First-principles data

1. β-Ga2O3 [C2/m], Ir on Ga's site, charge +2, spin 1, on the Ga site with 6 O at a mean 2.00 Å, about Cs symmetry, nucleus: O with 2 Ga at 1.90 to 2.03 Å and 1 Ir at 1.94 Å, 1.94 Å from the atom with the most spin, mean of 2 alike: hybrid DFT (HSE06) net p spin on the atom (in its PAW sphere) 0.131 electrons
2. amorphous InGaZnO4 with 6.9 OH per nm², band of the bend of OH bonded to Ga and In (the lower in wavenumber of 2 such; one mode per cell) at the reacting site before the step O-MoO2Cl* + H2O → O-MoO2(OH)* + HCl (earlier: MoO2Cl2 binds at O-H and loses Cl as HCl), 1.2 nm² cell: DFT-PBEsol (remark: such values missed their lab check in r2SCAN+rVV10; one small patch, and a learned potential made the glass) harmonic wavenumber 720 cm-1
3. hydrogen-terminated Ge(001)-2×1 surface, reaction H(g) + H* → H2(g) (abstraction by a radical) at a surface Sn atom next to Ge, 2.56 nm² cell: r2SCAN+rVV10 (remark: not checked against measurements) reaction energy (from the separated reactants to the separated products) -1.83 eV, reaction energy (from the separated reactants to the adsorbed products, before desorption) -1.85 eV, desorption energy of the gaseous product 0.02 eV
4. Sn at the Σ9 (221)[1-10] symmetric tilt grain boundary in bcc Mo, 1.12 solute atoms per nm²: DFT (r2SCAN) (remark: this method missed its lab check) segregation energy from its most stable site in bulk Mo (negative if bound) (most stable site) -1.15 eV
5. zinc oxide, Te on the O site, charge +1, spin 1/2, about C1 symmetry, nucleus: Zn with 3 O at 1.94 to 1.95 Å and 1 Te at 2.64 Å, 2.64 Å from the atom with the most spin: hybrid DFT (HSE06) (remark: the isotropic part lacks core polarization) isotropic ⁶⁷Zn hyperfine coupling a -34.0 MHz, axial ⁶⁷Zn hyperfine coupling b (A∥ = a + 2b) 6.25 MHz
6. the aqueous oxidation of the Si-Si bond of SiH2(SiH3)-SiH3 (a cluster model of silicon) by H2O2, 1 further explicit water, etchant at 1 mol/L, multistep oxidation: r2SCAN-D4/SMD//B3LYP-D4 (remark: this method missed its lab check; the change with temperature is unreliable) log10 of the Eyring rate per bond in s⁻¹ (80 °C, 1 mol/L of etchant) -8.2
7. 4H-SiC [P63mc], Ti on Si's site next to a vacancy of C, in its lowest form at each charge: hybrid DFT (HSE06) (remark: the spin is unsure; not checked against measurements) transition level above the valence band top at a hydrostatic volume change of -1.5% (+1/0) 1.311 eV, transition level above the valence band top at a hydrostatic volume change of +1.5% (+1/0) 1.335 eV, transition level above the valence band top at -2% biaxial strain in the (001) plane (+1/0) 1.051 eV, transition level above the valence band top at +2% biaxial strain in the (001) plane (+1/0) 1.430 eV, transition level above the valence band top at -1% strain under uniaxial stress along [100] in the most favourable orientation (+1/0) 1.197 eV, transition level above the valence band top at +1% strain under uniaxial stress along [100] in the most favourable orientation (+1/0) 1.315 eV
8. hafnia [Pca2_1, #29], H at an interstitial site paired with Y on the Hf site, charge -1, spin 1/2, about C1 symmetry, nucleus: Hf with 7 O at 2.01 to 2.27 Å and 1 H at 2.18 Å, 2.18 Å from the atom with the most spin: DD-PBE0 on HSE06 geometries (remark: this charge is never the stable one; the electron may be partly the host's own; the isotropic part lacks core polarization) isotropic ¹⁷⁷Hf hyperfine coupling a 21.6 MHz, axial ¹⁷⁷Hf hyperfine coupling b (A∥ = a + 2b) 8.06 MHz